Formula & Symmetry & System & Method & Remark & Result \\
\hline
Co2 Ge3 S3 & R$\bar{3}$, rhombohedral & - & PBE & - & heat of formation -0.35 eV/atom \\
Cr1 La1 N3 & C2/c, monoclinic & - & r2SCAN & - & computed smallest direct gap 1.69 eV \\
Be2 N2 Zn1 & P6$_3$mc, hexagonal & - & r2SCAN & - & density ρ 4.53 g cm⁻³; formation energy ΔE$_{cp}$ relative to the most competing phases 49 meV atom⁻¹; atomisation energy per atom 4.50 eV/atom \\
La2 Rh1 Si3 & P6/mmm, hexagonal & - & r2SCAN & - & net spin moment 0.00 Bohr magnetons per atom \\
BiCuF6 & C2/m & - & r2SCAN & - & density ρ 6.19 g cm⁻³; formation energy ΔE$_{cp}$ relative to the most competing phases 75 meV atom⁻¹; atomisation energy per atom 3.49 eV/atom \\
F1 O3 V2 & Amm2, orthorhombic & - & PBE+U & - & heat of formation -2.65 eV/atom \\
Na$_2$C$_2$ (sodium carbide) & Cmce, orthorhombic & - & r2SCAN & - & net spin moment 0.00 Bohr magnetons per atom \\
Rb2BaPt2Te4 & Immm & - & HSE06 & - & computed smallest direct gap 1.51 eV \\
Au3 Cs1 Te2 & R3m, rhombohedral & - & HSE06 & - & mean atomic volume 43.2 Å³ per atom \\
BaIBr (barium bromoiodide) & Pnma, orthorhombic & - & an optimally tuned hybrid (PBE-based) & - & tuned fraction of short-range exact exchange 46.5 %; spatial spread of the Wannier orbital on which the hybrid functional is tuned 2.62 Å² \\
As1 Ba1 F1 Zn1 & P4/nmm, tetragonal & gap: G0W0, wavelength: 808, thickness: 500 & r²SCAN with independent particles and G0W0's gap, where absorption reaches 1 per μm & 1.56 eV above the gap & optical absorption edge taken at α = 1 μm⁻¹ 2.88 eV \\
Al3 N5 Ti1 Zn1 & P3m1, trigonal & - & HSE06 & - & heat of formation -1.26 eV/atom \\
Be1 Mn2 Ni2 & I4/mmm, tetragonal & - & r²SCAN+rVV10 & - & largest site-resolved magnetic moment 3.55 μ_B; magnetisation μ$_{0M}$ 0.00 T; unsigned degree of spin polarisation at E$_F$ 0.0 %; lowest energy among non-FM spin configurations, referenced to FM -260 meV per magnetic atom \\
ScVNiAl & F-43m & - & PBE & - & heat of formation -0.27 eV/atom \\
BaMn2N2 & I4/mmm & - & HSE06 & - & HSE06 band gap 1.31 eV \\
Bi1 F4 K1 & I4$_1$/amd, tetragonal & - & DD-r²SCANH with spin-orbit coupling & - & computed energy band gap 7.18 eV \\